Simulation summary

* Ti2AlN (P6_3/mmc), hydrogen hopping between interstitial positions: DFT-r2SCAN (remark: not checked against measurements) migration barrier for 3D diffusion without ZPE correction 2.99 eV, 3D migration energy barrier E_m with zero-point correction 3.07 eV
* amorphous mixed oxide of indium, gallium and zinc in the atomic proportions 1:2:1, O atom (bonded to 2 Ga and 1 Zn; 2.87 Å from the defect) at an O vacancy (charge +2; the missing O was bonded to 2 In and 1 Ga; nearest metals Ga at 2.0 Å, In at 2.0 Å, In at 2.9 Å, In at 3.4 Å and Ga at 3.5 Å): HSE06 on r2SCAN geometries (remark: such values missed their lab check; a learned potential made the glass; includes a lasting rearrangement of the glass) ¹⁷O quadrupole coupling C_Q (eQV_zz/h) 5.15 MHz
* Cu2O(100) with 5.6 bridging OH per nm² (a model of copper's native oxide) versus amorphous SiO2 with 4.1 OH per nm², initial uptake of (ethylcyclopentadienyl)(pyrrolyl)ruthenium with no inhibitor, precursor at 10 Pa: transition-state theory on r2SCAN+rVV10 (no better than guessing on published processes) (remark: this method missed its lab check on sticking probabilities; first steps on ideal surfaces, not a film's selectivity; one patch of a glass that a learned potential made; the slab has a lower form; this approach missed its lab check on selectivity; uptake on SiO2 is rough; uptake on oxidised Cu may be too high) log₁₀ of the uptake-rate ratio of oxidized Cu to SiO2 at 250 °C -0.9, log₁₀ of the uptake-rate ratio of oxidized Cu to SiO2 at 350 °C -1.6
* Ca-Hf co-doped wurtzite GaN with 16.7% Ca and 16.7% Hf on the cation sites, (0001) film at -2% biaxial strain, one quasi-random Ga32Ca8Hf8N48 cell: DFT (LDA) (remark: not checked against measurements) thickness-mode electromechanical coupling coefficient kt² 2.7 %
* PtCl2(CO)2 + HI → PtHCl2I(CO)2 (gas phase, oxidative addition): ωB97M-V//ωB97X-D3(BJ) (remark: this method missed its lab check on activation energies) H(TS) − H(separated reactants) at 298 K on the singlet (S = 0) surface 110.7 kJ mol⁻¹
* α-quartz SiO2 (P3221), Pd on Si's site: G0W0@r2SCAN + r2SCAN relaxation energies (remark: not converged with the cell's size; less sure for a partly filled d or f shell; a charge may not be stable; the carriers may be the host's own; the host's gap may be too narrow; a doubtful quasiparticle; not checked against measurements) (2+/1+) double donor level above the valence band 0.52 eV
* dissociation of SiF2I* into SiFI* and F* on Si-terminated hexagonal MoSi2(10-11): harmonic transition-state theory on RPBE//rev-vdW-DF2 (remark: the surface itself rearranges) common logarithm of the rate constant of the back reaction in s⁻¹ per site, at 300 °C and unit coverages 10.3
* amorphous mixed oxide of indium, gallium and zinc in the atomic proportions 3:2:1, O atom (neighbours In at 2.13 Å (which has 4 O), In at 2.25 Å (5 O), In at 2.27 Å (5 O), In at 2.39 Å (6 O), In at 2.63 Å (4 O); 3.08 Å from the defect) at an O vacancy holding one H (charge -1; as H on metal; the missing O was bonded to 2 In and 1 Zn; nearest metals In at 2.0 Å, Zn at 2.3 Å, In at 2.5 Å, Ga at 2.8 Å and Ga at 3.4 Å): r2SCAN ΔSCF (remark: not checked against measurements; a learned potential made the glass; it may ionize in a larger cell; metals trap two of the electrons, and in HSE06 such forms are almost never as stable as charge +1; without the cell's charged background, about 0.2 eV higher per unit of positive charge) O 1s BE shift vs. mean O BE of the defect-free film -0.63 eV
* monolayer SnSe in the SnS structure, at +4% strain along the armchair axis with the other axis held, relaxed from a polar start: DFT-PBEsol (remark: not checked against measurements) in-plane 2D stress along armchair (negative if compressive) 1.06 N/m, σ_zigzag (2D, tension positive) 0.82 N/m
* amorphous InGaZnO4 quenched at 3 K/ps, Ga atom (neighbours O at 1.85, 1.91, 2.00, 2.01 and 2.06 Å; nearest metal In at 3.03 Å; 2.21 Å from the defect) at interstitial H (charge 0; as H on metal; nearest metals Zn at 1.8 Å, Ga at 2.2 Å, Zn at 2.4 Å, Zn at 2.6 Å and Ga at 2.7 Å): DFT-r2SCAN (remark: a learned potential made the glass; this form is never the stable one in HSE06) N_s↑ − N_s↓ in the atom's PAW sphere -0.005 electrons, α minus β p-electron population in the atom's PAW sphere -0.006 electrons, local d spin magnetization in the PAW sphere 0.002 electrons
* hydroxylated monoclinic HfO2 (-111) facet with 2.3 terminal OH and 2.3 μ-OH groups per nm², N atom (in C4H11HfN2; bonded to 2 C and Hf, and to Hf of the surface; N-C 1.46 to 1.48 Å, N-Hf 2.15 Å, N-surface Hf 2.27 Å) of the adsorbed product of the step O-Hf(NMe2)3* → O-Hf(NMe2)(NMeCH2)* + HNMe2 (earlier: Hf(NMe2)4 binds at O-H and loses NMe2 as HNMe2), coverage 0.76 per nm²: PBEsol ΔSCF on r2SCAN+rVV10 geometries (remark: its lab check passed, but had no case like this; the product may have lower forms) N 1s binding energy (referenced to the vacuum level of the adsorbate-free surface, calibrated to one measured line) 403.01 eV
* non-crystalline Si3N4 functionalized with NH2 at 4.3 groups/nm² and NH at 4.3 groups/nm², C atom (in CH3; bonded to 3 H, and to Si of the surface) of reacted InMe3 (split into C2H6In (on N) and CH3 (on Si)), coverage 0.86 per nm²: HSE06 ΔSCF on r2SCAN+rVV10 geometries (remark: its lab check passed, but had no case like this; one small patch, and a learned potential made the glass; the surface is metastable, as it has a lower form; other products may be lower) C 1s binding energy (referenced to the vacuum level of the adsorbate-free surface, calibrated to one measured line) 288.31 eV
* the reaction MoOCl2* → MoCl2* + O* on Si-terminated Mo3Si(110): r2SCAN+rVV10//rev-vdW-DF2 (remark: this method puts whole depositions too far uphill) reaction energy at infinite separation of the adsorbed species 0.09 eV
* Si, (Se_Si + B_Si) complex, charge +1, atom: Se with 1 B at 2.46 Å and 3 Si at 2.50 Å, part of the defect: PBEsol ΔSCF on r2SCAN geometries (remark: such values missed their lab check, which had only other elements; one k-point can split like atoms by about 0.3 eV; less sure, as charge may have moved towards the hole) Se 3d core-level shift with respect to Se_Si in the 0 charge state 0.79 eV
* (-111)-oriented monoclinic ZrO2 after surface hydroxylation (4.5 × 10¹⁴ OH/cm² in bridging sites), C atom (in C6H6N; bonded to H and 2 C, and to Zr of the surface) of the adsorbed product of the step OH* + aniline → NHPh* + H2O, coverage 0.75 per nm²: r2SCAN ΔSCF on r2SCAN+rVV10 geometries (remark: not checked against measurements; the product may have lower forms) core-level C 1s binding-energy shift (relative to C bonded to H and 2 C in gaseous aniline, 1.39 and 1.40 Å from its heavy neighbours) -1.40 eV, initial-state part of the C 1s shift (relative to C bonded to H and 2 C in gaseous aniline, 1.39 and 1.40 Å from its heavy neighbours) -0.05 eV, final-state (screening) part of the C 1s shift (relative to C bonded to H and 2 C in gaseous aniline, 1.39 and 1.40 Å from its heavy neighbours) -1.35 eV
* step in which surface-bound Al(CH3CH(CH2)CH3)3 and IrF6 react to leave Al(CH3CH(CH2)CH3)3F and IrF5 bound to the (110) face of IrAl terminated by aluminum and iridium: optB88-vdW//rev-vdW-DF2 (remark: this method puts whole depositions too far uphill; the surface itself rearranges; a bond is so stretched that an adsorbate may be little more than its pieces) reaction energy at infinite separation of the adsorbed species -2.78 eV
* splitting of chemisorbed CHCHCH into adsorbed CHCHC and a hydrogen adatom on Si-terminated WSi2(112) with the tetragonal structure: harmonic transition-state theory on optB88-vdW//rev-vdW-DF2 (remark: the same calculation in rev-vdW-DF2 missed its lab check on barriers) log10 k_fwd (s⁻¹) at 200 °C 5.4, log10 k_fwd (s⁻¹) at 300 °C 6.8, log10 k_fwd (s⁻¹) at 400 °C 7.7, common logarithm of the rate constant of the back reaction in s⁻¹ per site, at 300 °C and unit coverages 1.2
* perovskite modification of BaSnO3, (110) film at +2% biaxial strain, space group Cmmm, pseudocubic axes a ≤ b, single domain at 0 K and fixed strain: r2SCAN+rVV10 with its own Born charges and ε∞ (remark: not checked against measurements) static relative permittivity along the a axis 17.9, b-axis static dielectric constant 18.4, static ε_r along c 21.2
* Au_4 on TiN(111) with the next N plane completely substituted by O, lowest heaped or upright form: r2SCAN+rVV10 (remark: an idealized termination) shortest Au-Au internuclear distance in the cluster 2.51 Å, minimum distance to surface O atoms 2.11 Å, cluster charge by Bader (QTAIM) partitioning 0.17 e, Hirshfeld-partitioned net spin moment on the supported cluster 0.0 Bohr magnetons, binding energy of the cluster to the surface, relative to the free cluster in the same frozen geometry (positive if bound) 1.89 eV
* gas-phase dissociative electron attachment e⁻ + ZrMe(OMe) → ZrMe + OCH3⁻: B2GP-PLYP-D3(BJ)//ωB97X-D3(BJ) (remark: not checked against measurements; a ground state's spin is unsure; spin-contaminated) thermodynamic threshold (T = 0 K) 3.59 eV
* gaseous ScCl2(OiPr), name: dichloro(isopropoxo)scandium: PBE0-D3(BJ)//ωB97X-D3(BJ) (remark: not checked against measurements) IE_v 10.09 eV, adiabatic IP 9.52 eV, VEA 1.01 eV, adiabatic electron affinity 1.23 eV, anion vertical detachment energy 1.49 eV
* single W atom on freestanding 1H-MoTe2 monolayer with one Te vacancy in the top Te layer: HSE06+rVV10 on r2SCAN+rVV10 geometries (remark: not checked against measurements; from below, a trap on the path costs more to leave; assumes that the spin changes freely) crossing barrier from the upper face to the lower face, with the landed adatom as initial state 4.33 eV
* interstitial O2 in an amorphous In–Ga–Zn oxide with atomic ratio In:Ga:Zn = 3:1:1, at a site beside a void where it rests at charge 0 as a triplet O2 molecule, with O bonded to In at 2.59 Å, and O bonded to no metal: DFT-r2SCAN (remark: a learned potential made the glass; not checked against measurements, and a related check on crystals missed; one site in one model; includes a lasting rearrangement of the glass) (0/1-) acceptor level below the conduction band 0.28 eV
* amorphous mixed oxide of indium, gallium and zinc in the atomic proportions 5:1:3, Ga atom (bonded to 4 O; 3.53 Å from the defect) at an O vacancy (charge 0; the missing O was bonded to 2 In, 1 Ga and 1 Zn; nearest metals Ga at 1.7 Å, Zn at 1.7 Å, In at 2.5 Å, In at 3.0 Å and Ga at 3.5 Å): LAK on r2SCAN geometries (remark: such values missed their lab check; a learned potential made the glass) C_Q (e²qQ/h) of ⁷¹Ga -19.6 MHz
* Cu2O(100) with 5.6 bridging OH/nm² (model of native copper oxide), reaction [C5H7O2]* + Ru(tmm)(CO)3 → [C5H7O2]Ru(tmm)(CO)2* + CO (Ru(tmm)(CO)3 = tricarbonyl(trimethylenemethane)ruthenium) at a full inhibitor layer of acetylacetone (enol) (bound by Hacac + OH* → C5H7O2* + H2O; 2.8 per nm²), less one molecule per cell,, 1.43 nm² cell: HSE06-D3(BJ)//r2SCAN+rVV10 (remark: not checked against measurements; the separated products may be too high) reaction energy from the separated reactants to the separated products 1.05 eV
* gaseous Mn(iPrCp)2: r2SCAN-D4//PBE0-D3(BJ) (remark: a ground state's spin is unsure) energy of the sextet relative to the doublet 33.5 kJ/mol
* gaseous RuF2(CO)4, name: tetracarbonyldifluororuthenium: binary-encounter-Bethe (BEB) theory on Hartree-Fock orbitals with an ωB97M-V threshold (remark: not checked against measurements; Hartree-Fock's electronic state may differ from DFT's) electron-impact total ionization cross section (TICS) at 70 eV 14.9 Å², electron-impact total ionization cross section (TICS) at 100 eV 15.8 Å², electron-impact total ionization cross section (TICS) at 200 eV 14.1 Å², electron-impact total ionization cross section (TICS) at 500 eV 9.14 Å², electron-impact total ionization cross section (TICS) at 1000 eV 5.77 Å²
* clean W(110), C atom (bonded to 3 H and C; one of 2 alike) of intact adsorbed 3-hexyne, coverage 0.88 per nm²: r2SCAN ΔSCF on r2SCAN+rVV10 geometries (remark: not checked against measurements) core-level C 1s binding-energy shift (relative to C bonded to 3 H and C in gaseous hexyne, after adding the adsorbate-free surface's work function) -0.86 eV, initial-state part of the C 1s shift (relative to C bonded to 3 H and C in gaseous hexyne, after adding the adsorbate-free surface's work function) 1.12 eV, final-state (screening) part of the C 1s shift (relative to C bonded to 3 H and C in gaseous hexyne, after adding the adsorbate-free surface's work function) -1.98 eV
* CH2CHCCH on Al/Co-terminated CoAl(110): RPBE//rev-vdW-DF2 (remark: the same calculation in rev-vdW-DF2 missed its lab check) adsorption energy E_ads (negative = bound) -1.84 eV, reaction energy of formation from gaseous CH4 and gaseous H2 5.28 eV
* isolated neutral Rh–Cs atom pair, lowest electronic state found, head-on collision, by centre-of-mass energy: scalar-relativistic CCSD(T) (remark: not checked against measurements; less sure, as one determinant describes the pair poorly) turning-point distance for a collision energy of 300 eV 0.982 Å
* SiO2 on a 4H-SiC(11-20) substrate, Si atom (bonded to 4 O at 1.60 to 1.62 Å; 5.4 Å into the amorphous SiO2 from the interface) in a stack: HSE06 ΔSCF (remark: atoms' shifts narrowly missed their lab check; one small model of the interface; the frozen core made Si's shifts 12% too large in test molecules; includes this model's interface dipole) E_B − ⟨E_B⟩ for Si 2p (average taken inside the 4H-SiC) 2.27 eV
* bcc W(110)/fcc Cu(111) interface with 7 O atoms/nm², listed from the bottom up, matched at 14:18 surface cells, strained by up to 1.3%, each crystal's close-packed rows turned from the last one's by 6°: r2SCAN + Landauer transport (remark: this method missed its lab check on sharp joins of pure metals; an idealized interface) specific resistance (resistance × area) 1.81 fΩ m², R̄ (incident from bottom W) 56.9 %, mean probability of electron backscattering into the upper Cu for incidence from that side 68.9 %, Landauer conductance per unit area 0.3470 ×10¹⁵ S/m²